DFT results

PET-OMAD-S (machine-learned potential) predicts that a (010)-oriented orthorhombic Li2Ga surface (space group Cmcm) (t_film = 18.7 Å) has a γ_surf of 1.2 J m⁻².
MACE-MPA-0 (machine-learned potential) predicts that a (010)-oriented monoclinic SnGeO4 surface (space group P2_1/c) (t_film = 4.9 Å) has a γ_surf of 1.1 J m⁻².
PBEsol gives a (110)-oriented orthorhombic TiVSi4 surface (space group F222) (t_film = 4.0 Å) a γ_surf of 2.1 J m⁻².
PBE predicts that a (11-20)-oriented ferroelectric lithium metatantalate surface (space group R3c) (t_film = 5.1 Å) (remark: doubtful: it includes the strain energy of another functional's geometry) has a γ_surf of 0.9 J m⁻².